Simulation summary

DFT (r2SCAN) predicts that BaCaSn [Pnma] has a magnetic moment of 0.00 μB/atom.

hybrid DFT (HSE06) predicts that silicon(IV) sulfide [I-42d, No. 122] has a calculated band gap of 3.99 eV.

DFT (PBEsol) predicts that AlNb2Sc2C2Cl [P63/mmc, No. 194] has a volume of 14.5 Å³/atom.

r2SCAN+rVV10 gives CaPbI4 [C2/m] a magnetic moment of 0.00 μB/atom.